GW (G0W0@PBE) gives ordered In0.5Al0.5Sb (P3m1, no. 156) a calculated smallest valence-to-conduction band gap at the same k-point of 0.731 eV. GW (G0W0@PBE) predicts that ordered Na0.5Li0.5S (P3m1, no. 156) (under biaxial strain of +1.5% in the (0001) plane) has a calculated smallest valence-to-conduction band gap at the same k-point of 2.837 eV.